First-principles data

compound, system, method, remark, "solute binding energy at the most stable site relative to a substitutional site in bulk Al3Sc, negative if bound [eV]"
Ru-for-Sc substitution at the Σ3 (112)[1-10] STGB of L1_2 Al3Sc, one solute per 1.64 nm² of boundary area, RPBE, not checked against measurements, -1.23